compound	system	theory	Au–O (ligand sulfuryl) Wiberg bond order	lowest Au–O(H2O) WBI	highest Wiberg bond index (WBI) between Au and a coordinated water molecule
aqueous-phase [Au(HSO4)(H2O)3]2+	square planar, singlet, ligand bound by 1 sulfuryl O, protonated at sulfuryl O; ligand, in any protonation state: sulfate	ωB97M-V/SMD//B3LYP-D4 with no outer waters	0.47	0.37	0.42